Calculated properties

Formula; Space group; Theory; Calculated band gap Eg [eV]
CsKMgPb; Ama2; HSE12s; 0.17